Computed values

Formula	System	Functional	net Bader charge on Zr in the ground state [e]	Δq_Bader(Zr) relative to the pristine bulk [e]
monoclinic ZrO₂	complex formed by zirconium-site lanthanum and oxygen-site fluorine, charge 0, on the O site with 3 Zr at 2.05 to 2.16 Å, atom: Zr with 6 O at 2.06 to 2.18 Å and 1 F at 2.19 Å, 2.2 Å from the defect	r²SCAN	2.67	0.01